HISS run on Mg5CuO6 (magnesium copper oxide) (C2/m, #12), Fe(Cu) center, 1 in 4 (remark: doubtful) finished: calculated largest gap near EF = 2.276 eV
HSE06 hybrid DFT run on chalcopyrite zinc germanium arsenide, Te(Zn) center, 1 in 8 finished: calculated largest gap near EF = 0.552 eV, calculated electronic gap between occupied and empty levels = 0.552 eV; vs measured: undoped ZnGeAs2 (chalcopyrite, I-42d): band gap 1.15 eV (at Γ)
N12-SX run on MgC2 (P42/mnm), Ir substituting for Mg, 1 in 16 finished: calculated largest gap near EF = 2.464 eV, calculated electronic gap between occupied and empty levels = 2.464 eV, cell spin magnetic moment = 1 μB, maximum atom-resolved spin moment = 0.821 μB
DD-r2SCANH run on wolframite-type ScTaO4 (P2/c), Ga substituting for Ta, 1 in 4 finished: calculated largest gap near EF = 3.063 eV, calculated electronic gap between occupied and empty levels = 2.932 eV, cell spin magnetic moment = 2 μB, maximum atom-resolved spin moment = 0.841 μB